DFT results

Within HSE06 with spin–orbit coupling, electrons in ZrIrBi (space group F-43m) is found to have a (S²σ/τ)_max at T = 900 K subject to abs(S) ≥ 100 μV/K of 7.2 ×10¹⁰ W/(m K² s).
Within HSE06 with spin–orbit coupling, electrons as charge carriers in YMgInS4 (space group Imma, #74) is found to have a maximum PF/τ at room temperature of 1.9 ×10¹⁰ W/(m K² s), a maximum PF/τ at 600 K of 5.1 ×10¹⁰ W/(m K² s) and a maximum PF/τ at 900 K of 9.2 ×10¹⁰ W/(m K² s).
Electrons in Mg2GeS4 (space group Pnma) was studied in HSE06 with spin–orbit coupling, where its maximum PF/τ at room temperature equals 7.5 ×10¹⁰ W/(m K² s), its maximum PF/τ at 600 K equals 19 ×10¹⁰ W/(m K² s) and its maximum PF/τ at 900 K equals 28 ×10¹⁰ W/(m K² s).
Electrons as charge carriers in La2GeI2 (space group P-3m1, #164) was studied in r2SCAN with spin–orbit coupling (remark: The undoped crystal's own electrons and holes change the coefficient by 10 μV/K or more up to 10¹⁹ per cm³ at 600 K and up to 10²⁰ at 900 K, and the second set's often at heavier doping and lower temperature too. Those values hang on the gap, and on giving electrons and holes the same relaxation time. r2SCAN usually makes a gap too narrow. HSE06 gives these bands a gap of 0.55 eV), where its maximum PF/τ at room temperature equals 14 ×10¹⁰ W/(m K² s), its maximum PF/τ at 600 K equals 34 ×10¹⁰ W/(m K² s) and its maximum PF/τ at 900 K equals 52 ×10¹⁰ W/(m K² s).